{"compound": "RuSn", "space_group": "P2₁3", "system": "(100) facet", "method": "r²SCAN", "work function φ [eV]": 4.5}
{"compound": "MnFe₄Ga", "space_group": "P1̄", "system": "(122̄) facet", "method": "r²SCAN", "work function φ [eV]": 4.6}
{"compound": "Sc₂Ni₂Zn", "space_group": "P4/m", "system": "(130) facet, non-spin-polarized", "method": "r²SCAN", "work function φ [eV]": 3.6}
{"compound": "TiVB₃", "space_group": "Cmcm", "system": "(151) facet", "method": "r²SCAN", "work function φ [eV]": 4.2}
{"compound": "IrCuB", "space_group": "Fdd2", "system": "(110) facet", "method": "r²SCAN", "work function φ [eV]": 4.7}
{"compound": "CaMg4Zn", "space_group": "Pmma", "system": "(101) surface", "method": "r²SCAN", "work function φ [eV]": 3.2}
{"compound": "Ba₆Bi₃O₂", "space_group": "I4/mmm", "system": "(001) facet", "method": "r2SCAN+rVV10", "work function φ [eV]": 3.3}
{"compound": "Sc₃MgAu₄", "space_group": "R3̄m", "system": "(0001) facet", "method": "r2SCAN+rVV10", "work function φ [eV]": 3.9}
{"compound": "Sr₂Ir", "space_group": "Fm3̄m", "system": "(110) facet", "method": "r²SCAN", "work function φ [eV]": 2.5}
{"compound": "SbTe₃", "space_group": "P4/mmm", "system": "(110) facet", "method": "r2SCAN+rVV10", "work function φ [eV]": 4.5}
{"compound": "LaInO", "space_group": "P4/nmm", "system": "(102) facet", "method": "r²SCAN", "work function φ [eV]": 2.8}
{"compound": "DyZn₅", "space_group": "P6/mmm", "system": "(112̄1) facet", "method": "r²SCAN", "work function φ [eV]": 4.2}
{"compound": "Th₄OsBi₃", "space_group": "P2/c", "system": "(011) facet", "method": "r2SCAN+rVV10", "work function φ [eV]": 3.7}
{"compound": "YAuIn₂", "space_group": "I4/mmm", "system": "(116) facet", "method": "r²SCAN", "work function φ [eV]": 3.9}
{"compound": "spinel CuCr₂Te₄", "system": "(111) facet", "method": "r²SCAN", "work function φ [eV]": 4.7}
{"compound": "SrMgPt", "space_group": "Pnma", "system": "(101) facet", "method": "r²SCAN", "work function φ [eV]": 2.6}
{"compound": "SrPd2Au4", "space_group": "I4/mmm", "system": "(111) surface", "method": "r²SCAN", "work function φ [eV]": 4.1}
{"compound": "NaSr₃IrO₆", "space_group": "R3̄c", "system": "(112̄0) facet", "method": "r²SCAN", "work function φ [eV]": 2.3}
{"compound": "Zr₆CuBi₂", "space_group": "P6̄2m", "system": "(101̄0) facet", "method": "r2SCAN+rVV10", "work function φ [eV]": 3.9}
{"compound": "Hf2Ti3C4", "space_group": "C2/m", "system": "(201) surface", "method": "r²SCAN", "work function φ [eV]": 3.5}
{"compound": "Co2MnGe", "space_group": "Fm-3m", "system": "(210) surface", "method": "r²SCAN", "work function φ [eV]": 4.2}
{"compound": "V₅Ge₃C", "space_group": "P6₃/mcm", "system": "(213̄0) facet", "method": "r²SCAN", "work function φ [eV]": 4.7}
{"compound": "Y₂Mo₃Si₄", "space_group": "P2₁/c", "system": "(100) facet", "method": "r²SCAN", "work function φ [eV]": 4.1}
{"compound": "Mg₂Ni₂Sn", "space_group": "P3̄m1", "system": "(112̄0) facet, non-spin-polarized", "method": "r2SCAN+rVV10", "work function φ [eV]": 4.3}
{"compound": "NiRhB", "space_group": "C2/m", "system": "(001) surface, no spin", "method": "r²SCAN", "work function φ [eV]": 4.6}
{"compound": "YPt₇Al₂", "space_group": "I4/mmm", "system": "(114) facet", "method": "r2SCAN+rVV10", "work function φ [eV]": 4.8}
{"compound": "L10 NiPt", "space_group": "P4/mmm", "system": "(201) surface", "method": "r²SCAN", "work function φ [eV]": 4.8}
{"compound": "TiMnAs₂", "space_group": "P3̄m1", "system": "(101̄0) facet", "method": "r²SCAN", "work function φ [eV]": 5.0}
{"compound": "Zr₂Ni", "space_group": "I4/mmm", "system": "(001) facet", "method": "r²SCAN", "work function φ [eV]": 4.1}
{"compound": "Hf₂CuGe₂", "space_group": "C2/m", "system": "(311̄) facet", "method": "r²SCAN", "work function φ [eV]": 4.3}
{"compound": "Ag₆MoCl₁₂", "space_group": "R3̄", "system": "(0001) facet", "method": "r²SCAN", "work function φ [eV]": 6.5}
{"compound": "Hf₂ZrGe₂", "space_group": "P4/mbm", "system": "(100) facet", "method": "r²SCAN", "work function φ [eV]": 3.7}